[r2SCAN] CsCl-type RhIn, biaxial ε_∥ = +1.6%, (110) plane: min. optical phonon freq. at Γ (imag. as negative) = 151.3 cm⁻¹